DFT results

1. CuO₂Zn (P4mm): rVV10 density of states within about 0.2 eV of the Fermi level 0.239 states/eV per atom, mean Fermi velocity 5.121 10⁵ m/s
2. Ge₂HfO₈Si (Pm): r²SCAN mean electron effective mass 0.47 m_e
3. SrCo3O4 (Pm-3m): GGA-PBE density 5.792 g/cm³, mean distance to the nearest neighbour 2.275 Å, lattice constant a 4.549 Å, mean distance from the Co site to its 6 nearest neighbours 2.275 Å
4. CoNiSi₄ (P4/mmm), (001)-plane biaxial strain: +1.5%, cell clamped out of plane: GGA-PBE density of states within about 0.2 eV of the Fermi level 0.211 states/eV per atom, energy relative to the unstrained cell 5.828 meV/atom, mean in-plane stress, positive in tension 4.769 GPa
5. Hf3Co3Ge2Si (P-6): RPBE net magnetic moment 0.1 μB/atom
6. GdPtSi₂ (Immm): PBE+U largest spin moment on one atom 6.910 μB
7. MgSnO2 (P4/nmm): rev-vdW-DF2 volume 17 Å³/atom
8. zinc difluoride (Fm3̄m): GGA-PBE formation energy -2.2 eV/atom; vs measured: ZnF2 (P42/mnm): formation enthalpy = -764.4 kJ/mol, or -2.641 eV/atom (298 K, fluorine bomb calorimetry)